{"formula": "silicon carbodiimide nitride", "sg": "Aea2, orthorhombic", "case": "Ti on the C site (Ti(C))", "xc": "r2SCAN meta-GGA", "titanium Bader net charge at a total defect charge of +2 [e]": 2.03, "titanium Bader net charge at a total defect charge of +1 [e]": 1.98, "titanium Bader net charge at a total defect charge of 0 [e]": 1.94, "titanium Bader net charge at a total defect charge of -1 [e]": 1.94, "titanium Bader net charge at a total defect charge of -2 [e]": 1.91, "titanium Bader net charge at a total defect charge of -3 [e]": 1.67}